Y7Ir2Se2 (Imm2) by r2SCAN+rVV10 -> formation energy -1.16 eV/atom
FeB-type lanthanum monosilicide (Pnma) by r2SCAN+rVV10 -> formation energy -0.81 eV/atom; vs lab value: formation enthalpy -130 kJ/mol (298 K)
Y5InGe2 (Cmcm) by r²SCAN -> formation energy -0.79 eV/atom
Tb3Rh4In (P4/mmm) by r²SCAN -> formation energy -0.83 eV/atom
TiCuAuZn (F-43m) by r²SCAN -> formation energy -0.28 eV/atom
yttrium oxide sulfide (Immm) by r²SCAN -> formation energy -3.44 eV/atom
Ra2Mg (I4/mmm) by r²SCAN -> formation energy 0.02 eV/atom
ScRh3C (Pm-3m) by r²SCAN -> formation energy -0.54 eV/atom
LiHg2AlCl6 (P1) by PBEsol -> formation energy -1.24 eV/atom
Zr2Sn (P4/nmm) by PBE -> formation energy -0.46 eV/atom
A15 V3Pt by r²SCAN -> formation energy -0.49 eV/atom
LaBiSb (Cmcm) by r²SCAN -> formation energy -0.93 eV/atom
SrMgSn2O6 (P-31m) by HSE06 -> formation energy -2.16 eV/atom
SnNbS2 (P63/mmc) by r2SCAN+rVV10 -> formation energy -1.01 eV/atom
ReFeB (Pnma) by r²SCAN -> formation energy -0.20 eV/atom
LiMgCuBe3 (R3m) by r²SCAN -> formation energy -0.01 eV/atom
Li6NiCo2O6F3 (C2/m) by r2SCAN+U -> formation energy -2.14 eV/atom
BaSn3 (P63/mmc) by PBE -> formation energy -0.47 eV/atom; vs lab value: formation enthalpy -46.5 kcal/mol (298 K)
Rb2ZrV2O8 (P-3) by r²SCAN -> formation energy -2.81 eV/atom
BaBiS2I (P212121) by r²SCAN -> formation energy -1.31 eV/atom
Bi2PoTe2 (R-3m) by r2SCAN+rVV10 -> formation energy -0.21 eV/atom
CaZn5 (P6/mmm) by r²SCAN -> formation energy -0.27 eV/atom; vs lab value: formation enthalpy -138.1 kJ/mol, or -0.2386 eV/atom (ξ)
barium carbonate (R32) by r²SCAN -> formation energy -2.38 eV/atom; vs lab value: BaCO3 (witherite, Pnma): formation enthalpy -1216.3 kJ/mol (298 K)
LiZrPdTl (F-43m) by r2SCAN+rVV10 -> formation energy -0.47 eV/atom